First-principles data

crystal & system & method & remark & result \\
\hline
Mn_2/(2×1)-O/Mo(110) (θ_O = 0.5 ML, O at 3-fold hollow sites) & minimum-energy geometry found, adsorbate–surface reaction allowed & r²SCAN+rVV10 & this method missed its lab check; it reacts with the surface, and a lower structure may well be missing & island binding energy per atom with respect to well-separated adatoms (> 0 if bound) 0.25 eV; E$_b$ = (E$_{slab}$ + n E$_{atom}$ − E$_{cluster}$/slab)/n 2.99 eV \\
Nb_4/CH$_3$–Si(111) (one CH$_3$ on each top-layer Si atom) & putative global minimum, unreacted with the surface & PBEsol & the same calculation in r2SCAN+rVV10 missed its lab check; an atom lies within the surface; includes the cost of raising sunken adatoms to the surface; rests on an intact structure that is metastable against reacting with the surface & island binding energy per atom with respect to well-separated adatoms (> 0 if bound) -0.01 eV; E$_{detach}$ (one atom to an isolated adatom) 1.42 eV \\
a 3-atom Mo cluster on hydroxylated monoclinic HfO2(-111), with 2.3 terminal OH and 2.3 bridging OH per nm² & lowest form found, unreacted with the surface & PBEsol & the same calculation in r2SCAN+rVV10 missed its lab check; may include a change of the surface itself; the intact adatom is only metastable; a cluster reacted with the surface in this method & island binding energy per atom with respect to well-separated adatoms (> 0 if bound) 1.91 eV; E$_{detach}$ (one atom to an isolated adatom) 2.74 eV \\
Sb_4 on TiN(111):F, with F in all sites of the next N layer & putative global minimum, unreacted with the surface & RPBE & the same calculation in r2SCAN+rVV10 missed its lab check; rests on an intact structure that is metastable against reacting with the surface; an idealized termination & island binding energy per atom with respect to well-separated adatoms (> 0 if bound) 2.13 eV; E$_{detach}$ (one atom to an isolated adatom) 3.58 eV \\
clean GaAs(110) surface with an adsorbed Zn_2 cluster & putative global minimum, unreacted with the surface & r²SCAN+rVV10 & this method missed its lab check & island binding energy per atom with respect to well-separated adatoms (> 0 if bound) -0.05 eV; E$_{detach}$ (one atom to an isolated adatom) -0.11 eV; E$_f$/atom, referenced to the bulk metal 0.72 eV; E$_b$ = (E$_{slab}$ + n E$_{atom}$ − E$_{cluster}$/slab)/n 0.97 eV \\
Ag(111)-supported Fe2 cluster & putative global minimum, unreacted with the surface & r²SCAN+rVV10 & this method missed its lab check & island binding energy per atom with respect to well-separated adatoms (> 0 if bound) 0.23 eV; E$_{detach}$ (one atom to an isolated adatom) 0.45 eV; E$_f$/atom, referenced to the bulk metal 2.24 eV; E$_b$ = (E$_{slab}$ + n E$_{atom}$ − E$_{cluster}$/slab)/n 2.65 eV \\
Ir_3/hydroxylated α-Al$_2$O$_3$(0001) with 15.3 μ-OH per nm² & putative global minimum, unreacted with the surface & rev-vdW-DF2 & the same calculation in r2SCAN+rVV10 missed its lab check; the intact adatom is only metastable & island binding energy per atom with respect to well-separated adatoms (> 0 if bound) 2.23 eV; E$_{detach}$ (one atom to an isolated adatom) 3.28 eV \\
Zn_2 cluster on the clean Ta-terminated θ-TaN(0001) surface & putative global minimum, unreacted with the surface & PBEsol & the same calculation in r2SCAN+rVV10 missed its lab check & island binding energy per atom with respect to well-separated adatoms (> 0 if bound) -0.02 eV; E$_{detach}$ (one atom to an isolated adatom) -0.05 eV; E$_f$/atom, referenced to the bulk metal -0.46 eV; E$_b$ = (E$_{slab}$ + n E$_{atom}$ − E$_{cluster}$/slab)/n 2.05 eV \\